Simulation summary

Formula  Symmetry  Theory  Atomic volume [A^3/atom]
ordered Ge0.125Si0.875  Cm, monoclinic  PET-OMat-S (machine-learned potential)  20.8